Si(001) 2×1 surface without co-adsorbates, reaction PH* → P* + H* (decomposition of an adsorbed fragment; the group's H moves to a surface Si atom that is bonded to its site) bridging neighbouring atoms of two dimers in one row (Si and Si), 2.36 nm² cell by r²SCAN+rVV10 (remark: this method missed its lab check on barriers; a state with two lone dangling bonds may have a lower, spin-polarized form; other bonds change too; the path was followed in a higher electronic state; the surface rearranged as it relaxed) -> activation barrier (from the start of the path) 0.93 eV, reverse barrier 1.06 eV
disordered RuO2 on Ru(0001) with an OH density of 3.8 nm⁻² (ruthenium native-oxide model), acetic acid adsorbed, 1.57 nm² cell by rev-vdW-DF2//r²SCAN+rVV10 (remark: not checked against measurements; its electronic state is in doubt; one patch of a glass that a learned potential made) -> molecular adsorption energy (negative if bound) -1.23 eV